Simulation summary

AgPdAl2 (Fm-3m) by GGA-PBE => computed E_g 0.00 eV
As2Te3 (C2/m), +0.8% uniaxial strain along [100] by PBEsol+D3 (remark: doubtful: the gap is so narrow that the bands may be crossed or inverted) => computed E_g 0.04 eV; vs experiment: unstrained As2Te3 (monoclinic, C2/m): band gap = 1.0 eV (0 K)
trigonal C1 Si1 (P3m1, trigonal), under +3.38% shear between [0001] and [1-100] by GW (G₀W₀@PBEsol) => computed E_g 2.39 eV; vs experiment: unstrained C1 Si1 (phase not stated): band gap = 3.23 eV (one of several polytypes)
monoclinic ordered Hg0.6Zn0.2Cd0.2Se0.2Te0.8 (Cm, monoclinic) by HSE06 hybrid DFT => computed E_g 0.37 eV
KBaI3 (R-3) by mBJ => computed E_g 5.38 eV
cubic Ba2 O6 Pr1 Sb1 (Fm-3m, cubic), +0.8% equibiaxial strain in (110) by GGA-PBEsol => computed E_g 0.00 eV
orthorhombic ordered Ga0.8Al0.2As0.8Sb0.2 (Imm2, orthorhombic), -1.2% uniaxial strain parallel to [001] by PBE0 => computed E_g 1.39 eV
monoclinic titanium palladium platinum silicide (Ti2PdPtSi4) (Pm, monoclinic), at the lattice parameters of Ti2PdNiSi4 by MS2 => computed E_g 0.00 eV
orthorhombic ordered Ge0.5Si0.5O2 (C2221, orthorhombic), +1% equibiaxial strain in (001) by GGA-PBEsol => computed E_g 4.33 eV
orthorhombic P (Cmce, orthorhombic), +0.5% equibiaxial strain in (010) by PBE+D3(BJ) => computed E_g 0.00 eV; vs experiment: unstrained P (black phosphorus, Cmce): band gap = 0.3 eV (bulk)
orthorhombic B7 P8 Sc1 (Imm2, orthorhombic) by DFT-LDA => computed E_g 0.00 eV
cubic perovskite BaGeO3 (Pm-3m), started as Pm-3m by DFT-LDA => computed E_g 0.00 eV
rock-salt KBr (Fm-3m, cubic) by HSE06@PBE => computed E_g 5.52 eV; vs experiment: band gap = 7.4 eV
trigonal hafnium zirconium selenide (Hf2ZrSe6) (P-3m1, trigonal), -0.8% equibiaxial strain in (0001) by DFT-LDA => computed E_g 0.00 eV
trigonal S1 Se3 Ta1 W1 (P3m1, trigonal) by GGA-PBE => computed E_g 0.00 eV
Ge8SSe7 (Cm) by TASK => computed E_g 1.30 eV
cubic cesium silver scandium fluoride (Cs2AgScF6) (Fm-3m, cubic) by HSE06 hybrid DFT => computed E_g 5.68 eV
trigonal W-Ti-Al compound WTiAl10 (P312, trigonal), -2% uniaxial strain parallel to [0001] by GGA-PBEsol => computed E_g 0.00 eV
trigonal ordered TiS0.5SeTe0.5 (P3m1, trigonal), -1.5% equibiaxial strain in (0001) by DFT-LDA => computed E_g 0.00 eV
YInSi2O7 (C2), -3% uniaxial strain along [001], other dimensions held by GGA-PBE => computed E_g 3.65 eV
tetragonal copper thallium selenide (CuTlSe2) (I-42d, tetragonal), +0.75% equibiaxial strain in (001) by PBE+D3(BJ) => computed E_g 0.00 eV
tetragonal barium ruthenium tantalum oxide (Ba2RuTaO6) (P4/mmm, tetragonal), +3% biaxial strain parallel to (001), zero out-of-plane strain by GGA-PBE => computed E_g 0.00 eV
hexagonal calcium silver arsenide (CaAgAs) (P-62m, hexagonal) by revPBE => computed E_g 0.00 eV
Hg2MgSeTe2 (Imm2) by HSE06 hybrid DFT => computed E_g 0.74 eV